Computed values

crystal & space group & case & experimental value & functional & remark & result \\
\hline
oldhamite (calcium sulfide) & - & ε$_{biax}$ = +1.5% in the (001) plane & - & DFT (PBE) & doubtful & CBM effective mass 0.44 m_0 \\
CsCl-type AuY & - & - & - & revPBE & - & theoretical electronic band gap 0.00 eV \\
perovskite barium zirconium sulfide & No. 62 & ε$_{biax}$ = +2% in the (100) plane & unstrained BaZrS3 (perovskite, Pnma): band gap = 1.73 eV (direct, UV-Vis and photoluminescence) & HSE06@PBE & - & theoretical minimum direct band gap 1.704 eV \\
Sn4S7Se & P3m1 & +4.5% uniaxial strain along [0001] & - & r2SCAN+D3(BJ) & - & theoretical minimum direct band gap 1.398 eV \\